First-principles data

compound  symmetry  system  method  lattice constant a [Å]  lattice constant b [Å]  lattice constant c [Å]  density [g/cm³]  mean distance to the nearest neighbour [Å]  shortest distance from In to its first shell of neighbours [Å]
InSc4N5  C2/m, No. 12  -1% isotropic strain within the (001) plane  r²SCAN  10.52  3.186  7.866  5.242  2.223  2.296